lone Rh ad-atom directly on NiAl(110), with no layer in between by r2SCAN+rVV10 (remark: this method missed its lab check on metal adatoms) → adsorption energy from the free atom (negative if bound) -4.603 eV
single Mo adatom on the Cu(111) surface alloy with 25 at.% Ru in the outermost layer by GGA-PBEsol (remark: the same calculation in r2SCAN+rVV10 missed its lab check on metal adatoms; the adatom is metastable, as it's lower once it enters or rearranges the surface; the added element's arrangement is assumed) → adsorption energy from the free atom (negative if bound) -4.677 eV
a single Ir adatom on bare GaN(10-10) by r2SCAN+rVV10 (remark: this method missed its lab check on metal adatoms) → adsorption energy from the free atom (negative if bound) -3.779 eV
single Mo adatom on monolayer MoS2 under 1.5% of biaxial tension by GGA-PBEsol (remark: the same calculation in r2SCAN+rVV10 missed its lab check on metal adatoms; the adatom is metastable, as it's lower once it enters or rearranges the surface) → adsorption energy from the free atom (negative if bound) -2.076 eV
lone Co adatom on Co(0001) precovered with 0.25 ML of C by r2SCAN+rVV10 (remark: this method missed its lab check on metal adatoms; the added element's arrangement is assumed) → adsorption energy from the free atom (negative if bound) -4.845 eV
one Ru adatom on Ru(0001) with substitutional Mo at x = 0.25 in the first atomic layer by RPBE (remark: the same calculation in r2SCAN+rVV10 missed its lab check on metal adatoms; the added element's arrangement is assumed) → adsorption energy from the free atom (negative if bound) -4.990 eV
a single Ti adatom on bare Si(100), with buckled dimers (p(2×2)) by r2SCAN+rVV10 (remark: this method missed its lab check on metal adatoms) → adsorption energy from the free atom (negative if bound) -5.088 eV
Mo/Ta(110) (single adatom, 1.5% biaxial compression) by r2SCAN+rVV10 (remark: this method missed its lab check on metal adatoms) → adsorption energy from the free atom (negative if bound) -4.880 eV
one Ru atom adsorbed on bare NiSi(010) (Pnma, b < a and b < c) by rev-vdW-DF2 (remark: the same calculation in r2SCAN+rVV10 missed its lab check on metal adatoms; the thin slab distorts; the surface is metastable, as it has a lower form) → adsorption energy from the free atom (negative if bound) -7.331 eV
adsorbed Ir monomer on Mo(110) stretched biaxially by 3% by r2SCAN+rVV10 (remark: this method missed its lab check on metal adatoms) → adsorption energy from the free atom (negative if bound) -7.510 eV
a single Ir adatom on Ir(111) with Cr in a quarter of its top layer by r2SCAN+rVV10 (remark: this method missed its lab check on metal adatoms; the program warned about an electronic state; the added element's arrangement is assumed) → adsorption energy from the free atom (negative if bound) -5.630 eV
single Mo adatom on one layer of pseudomorphic Au on W(110) by GGA-PBEsol (remark: the same calculation in r2SCAN+rVV10 missed its lab check on metal adatoms; the added element's arrangement is assumed) → adsorption energy from the free atom (negative if bound) -3.154 eV
single Ni adatom on θ-TaN(0001), with a full layer of NH in the places of the next N by RPBE (remark: the same calculation in r2SCAN+rVV10 missed its lab check on metal adatoms; an idealized termination) → adsorption energy from the free atom (negative if bound) -1.728 eV
a single Rh adatom on one layer of pseudomorphic Cu on Rh(111) by GGA-PBEsol (remark: the same calculation in r2SCAN+rVV10 missed its lab check on metal adatoms; the added element's arrangement is assumed) → adsorption energy from the free atom (negative if bound) -4.470 eV
Ti adatom on Ti(0001) by RPBE (remark: the same calculation in r2SCAN+rVV10 missed its lab check on metal adatoms) → adsorption energy from the free atom (negative if bound) -4.108 eV
lone Ru ad-atom directly on TiN(100), with no layer in between by r2SCAN+rVV10 (remark: this method missed its lab check on metal adatoms; the program warned about an electronic state) → adsorption energy from the free atom (negative if bound) -3.645 eV